{"formula": "KNpB12", "sg": "No. 225", "xc": "r2SCAN meta-GGA", "ε″ (interband, 3 eV)": 7.7, "ε″ (interband, 5 eV)": 8.1}
{"formula": "Li2CuBr4", "sg": "C2/m", "xc": "r2SCAN+U", "average Bader volume per Li atom [Å3]": 3.9, "average Bader volume per Cu atom [Å3]": 12.2, "average Bader volume per Br atom [Å3]": 35.3}
{"formula": "KPmTe4", "sg": "No. 125", "xc": "r2SCAN+rVV10", "first-neighbor distance r(Te–Te) [angstrom]": 2.80, "first-neighbor distance r(Pm–Te) [angstrom]": 3.26, "first-neighbor distance r(K–Te) [angstrom]": 3.61}
{"formula": "BiCdO3", "sg": "R3", "xc": "r2SCAN meta-GGA", "atomic volume [Å3/atom]": 14.4}